Task: estimate the rev-vdW-DF2 result for the reaction HF* → F* + H* on Al-terminated θ-CuAl2(001) (remark: not checked against measurements).
Answer: reaction energy (each species adsorbed separately) -1.64 eV

Task: estimate the rev-vdW-DF2 result for the reaction CoCp(CO)2* → CoCp(CO)* + CO* on Co(0001) (remark: this method puts whole depositions too far uphill).
Answer: reaction energy (each species adsorbed separately) -0.28 eV

Q: What does rev-vdW-DF2 give for the reaction NH3* + Br* → NH2* + HBr* on Si-terminated hexagonal MoSi2(10-11) (remark: not checked against measurements; the surface itself rearranges)?
A: The reaction energy (each species adsorbed separately) is 0.87 eV.

Q: What does optB88-vdW//r2SCAN+rVV10 give for the reaction SiMe3(NHSiMe3) → hmds* + H* (by N-H scission; SiMe3(NHSiMe3) = hexamethyldisilazane) on clean (110) surface of molybdenum (cell footprint 1.12 nm²) (remark: not checked against measurements)?
A: The reaction energy (from the separated reactants to the adsorbed products) is -1.33 eV.